GW (G₀W₀@PBE) run on ordered Ga₀.₅Al₀.₅N in P3m1, on the lattice of InAlN2 finished: calculated smallest direct gap = 2.514 eV
rev-vdW-DF2 run on ordered ZnS₀.₅Se₀.₅ in P4̄m2 finished: softest optical mode frequency at q = 0 (negative if unstable) = 60.25 cm-1